{"compound": "β-zirconium monosilicide(010) surface", "method": "r2SCAN", "surface energy per unit area [J m-2]": 1.8}
{"compound": "lead nickel vanadate (PbNi2V2O8)", "space_group": "I4_1cd", "method": "r2SCAN+U", "net spin moment [μ_B/atom]": 0.0}
{"compound": "Cd11Zn4AuTe16", "space_group": "I-42m", "method": "r2SCAN+rVV10", "ΔH_f [eV atom⁻¹]": -0.5}
{"compound": "silica (SiO2)", "space_group": "I-42d", "method": "HSE06", "computed E_gap [eV]": 7.9, "expt.": "SiO2 (quartz, P3121): band gap = 9.0 eV (approximate)"}